DFT results

the (10-10) Cu2Si surface (space group P-62m, hexagonal) (9.9 Å film) was studied in LDA, where its work function equals 5.03 eV.

the (100) Zr2TiGa2 surface (space group P4/mbm, tetragonal) (10.5 Å film) was studied in r2SCAN, where its work function equals 3.78 eV.

the (100) Co2PtNi4 surface (space group Imm2, orthorhombic) (5.1 Å film) was studied in BEEF-vdW, where its work function equals 4.80 eV.

the (001) AuCuIn surface (space group I4/mmm, tetragonal) (20.4 Å film) was studied in rMS-RPBEl, where its work function equals 4.12 eV.

Within PBEsol, the (100) surface of ZrTiSn (space group I4/mmm) (7.9 Å film) is found to have a work function of 4.05 eV.

the (100) Ta2WB2 surface (space group P4/mbm, tetragonal) (12.1 Å film) was studied in PBEsol, where its work function equals 4.36 eV.

Within PBEsol, the (10-10) Y4AuCu2Zn surface (space group R-3m, rhombohedral) (5.7 Å film) is found to have a work function of 3.26 eV.

Within r2SCAN, the (101) surface of Sc3PtNi2 (space group P4/mmm) (12.0 Å film) is found to have a work function of 3.47 eV.

The P_{Te} defect in a sheet of ScTeI (1 in 12) was studied in PBEsol, where its work function equals 5.49 eV.

the (110) Y4RuCu3 surface (space group P4/mmm, tetragonal) (4.8 Å film) was studied in LDA, where its work function equals 2.69 eV.

Within PBEsol, the (110) MgZrPd2 surface (space group Fm-3m, cubic) (6.9 Å film) is found to have a work function of 4.05 eV.

Within PBEsol, the (100) RhGeO4 surface (space group Cmmm, orthorhombic) (12.6 Å film) is found to have a work function of 6.52 eV.

the (11-20) Nb2CN surface (space group P-6m2, hexagonal) (7.5 Å film) was studied in HSE06, where its work function equals 4.02 eV.

the (010) Ba2N2At surface (space group C2/c, monoclinic) (6.6 Å film) was studied in rev-vdW-DF2, where its work function equals 2.29 eV.

The (001) surface of Zr3Al2O (space group P4132) (7.3 Å film) was studied in r²SCAN+rVV10, where its work function equals 3.54 eV.

the (010) Zr5CN4 surface (space group Immm, orthorhombic) (6.9 Å film) was studied in AM05, where its work function equals 2.41 eV.

Within PBEsol, the (001) surface of RuGa2 (space group Fddd) (6.5 Å film) is found to have a work function of 4.47 eV.

the (110) RhNi3Si2 surface (space group Pmc21, orthorhombic) (9.6 Å film) was studied in PBEsol, where its work function equals 4.75 eV.

the (001) SrMg2Pt surface (space group Cmcm, orthorhombic) (4.1 Å film) was studied in v2-sregTM, where its work function equals 3.26 eV.

A thin (110)-oriented layer of SrSc4Zn5 (about 7 Å thick (on the ordered crystal's own axes)) was studied in r2SCAN, where its work function equals 3.56 eV.

the (100) MgAgCu2 surface (space group I4/mmm, tetragonal) (9.6 Å film) was studied in r²SCAN+SOC (remark: doubtful: the k-mesh, or the interpolation on it, may be too coarse), where its work function equals 3.92 eV.

Within HSE06, a (100) film of ScAlGe (about 8 Å thick (on the ordered crystal's own axes)) is found to have a work function of 3.22 eV.

Within MS-PBEl, the (110) NbRh2Al3 surface (space group P4/mmm, tetragonal) (8.3 Å film) is found to have a work function of 4.45 eV.

A thin (100)-oriented layer of IrO2 (about 9 Å thick) was studied in PBEsol, where its work function equals 6.30 eV.